{"formula": "trigonal CCrFeN", "sg": "P3m1", "case": "-2.4% biaxial strain parallel to (0001), zero out-of-plane strain", "xc": "DFT (PBE)", "total magnetic moment per atom [Bohr magnetons per atom]": 0.50}
{"formula": "BaCdOSe", "sg": "Pm", "xc": "DFT (PBE)", "formation enthalpy [eV/atom]": -1.53}
{"formula": "ZrS2", "case": "sheet, -1% biaxial strain in its plane", "xc": "HSE06@PBE", "calculated E_g [eV]": 2.07}
{"formula": "trigonal Al4GaInN6", "sg": "P3m1", "case": "+2.4% biaxial strain parallel to (11-20), zero out-of-plane strain", "xc": "HSE06@PBE", "calculated direct gap E_g,dir [eV]": 2.306}
{"formula": "LaGaB2O6", "sg": "R3", "xc": "MACE-MPA-0+D3(BJ) (machine-learned potential)", "volume [Å3/atom]": 11.8}
{"formula": "trigonal Al2BBi4Ga", "sg": "P3m1", "xc": "PET-OMat-S (machine-learned potential)", "volume [Å3/atom]": 30.5}
{"formula": "trigonal S5Se3Sn4", "sg": "P3m1", "xc": "PET-OMat-S+D3(BJ) (machine-learned potential)", "C44 [GPa]": 8.70, "Poisson's ratio (Voigt–Reuss–Hill average)": 0.257}
{"formula": "triclinic Ge2O8SiSn", "sg": "P-1", "case": "under biaxial strain of -0.5% in the (001) plane", "xc": "rigid-ion Morse (force field)", "strain energy E_s [meV/atom]": 0.755, "mean biaxial stress (tension positive) [GPa]": -2.505}